Calculated properties

According to GGA-PBEsol, TaTi₆Nb₅Al₁₂ [I4mm, tetragonal] has an E_f of -0.35 eV atom⁻¹. According to HSE06 hybrid DFT, ordered Zr₄NiAl₀.₅Ga₀.₅ [P422, tetragonal] has an E_f of -0.33 eV atom⁻¹.